First-principles data

Crystal	Symmetry	Theory	Calculated electronic band gap [eV]
AuAlSnSe4	I-4	r²SCAN0	2.45